Simulation summary

RuZn5 (I4) by r²SCAN => net magnetic moment μ 0.00 μB/atom
Na2MgSc4Si8O24 (C2/m) by r²SCAN => net magnetic moment μ 0.00 μB/atom
InSi2P (P2_1) by r2SCAN+rVV10 => net magnetic moment μ 0.00 μB/atom
Cu7S3Cl4 (I-4m2) by r²SCAN => net magnetic moment μ 0.00 μB/atom
K6SrBi (P4/nmm) by r²SCAN (remark: the magnetic order is undecided) => net magnetic moment μ 0.04 μB/atom
Si6As (Pnma) by r²SCAN => net magnetic moment μ 0.00 μB/atom
TlInS2-II (R-3m) by GGA-PBEsol => net magnetic moment μ 0.00 μB/atom
Zr3Al3C5 (P6_3/mmc) by r2SCAN+rVV10 => net magnetic moment μ 0.00 μB/atom
AuGe2 (Pbca) by optB86b-vdW => net magnetic moment μ 0.00 μB/atom
YOs2Ge2 (I4/mmm) by r²SCAN => net magnetic moment μ 0.00 μB/atom
Li4GeC4 (P21/m) by GGA-PBEsol => net magnetic moment μ 0.00 μB/atom
Sn5TeS4 (Cc) by r²SCAN => net magnetic moment μ 0.00 μB/atom
InAsTe3 (C2/m) by r2SCAN+rVV10 => net magnetic moment μ 0.00 μB/atom
Sc2OS (P63/mmc) by r2SCAN+rVV10 => net magnetic moment μ 0.00 μB/atom
Cu2Ti3Nb2O12 (P2_1/c) by HSE => net magnetic moment μ 0.00 μB/atom
Ba4Pb3Ti4Nb4O24 (P-43m) by r²SCAN => net magnetic moment μ 0.00 μB/atom
KZn4As3 (R-3m) by r2SCAN+rVV10 => net magnetic moment μ 0.00 μB/atom
Sc2Ti5O13 (C2/c) by r²SCAN => net magnetic moment μ 0.00 μB/atom
fergusonite YNbO4 by r²SCAN => net magnetic moment μ 0.00 μB/atom
Cs2NaSbF6 (Fm-3m) by rev-vdW-DF2 => net magnetic moment μ 0.00 μB/atom
Tl2InTaS2 (R3m) by r2SCAN+rVV10 => net magnetic moment μ 0.00 μB/atom
W2Mo2C3 (P6_3/mmc) by GGA-PBEsol => net magnetic moment μ 0.00 μB/atom
ZnHfTaN3 (R3m) by r2SCAN+rVV10 => net magnetic moment μ 0.00 μB/atom
AgBi4Te2 (P3m1) by r2SCAN+rVV10 => net magnetic moment μ 0.00 μB/atom
Nb12Ge3Sb (Fm-3) by r²SCAN => net magnetic moment μ 0.00 μB/atom
Al2O3 (Cm) by r²SCAN => net magnetic moment μ 0.00 μB/atom
Lu2ZrS5 (C2/c) by r2SCAN+rVV10 => net magnetic moment μ 0.00 μB/atom
CoPtSi (Pnma) by r²SCAN => net magnetic moment μ 0.23 μB/atom
ZnBe4Te5 (R3m) by r²SCAN => net magnetic moment μ 0.00 μB/atom
YGeAsO6 (P312) by r²SCAN => net magnetic moment μ 0.00 μB/atom
VO2F (Cc) by r²SCAN => net magnetic moment μ 0.00 μB/atom
Sc3TiRh4AsTe3 (P-42m) by r²SCAN => net magnetic moment μ 0.00 μB/atom